| Compound | Case | Theory | Remark | ⁶⁷Zn C_Q [MHz] |
|---|---|---|---|---|
| amorphous InGaZnO4 | Zn atom (bonded to 4 O; to 5 O without the defect; 2.29 Å from the defect) at an O vacancy holding one H (charge +1; as H on metal; the missing O was bonded to 1 In, 1 Ga and 2 Zn; nearest metals Zn at 2.1 Å, Ga at 2.1 Å, In at 2.1 Å, Zn at 2.3 Å and Zn at 3.3 Å) | LAK on r2SCAN geometries | such values missed their lab check; a learned potential made the glass | 30.4 |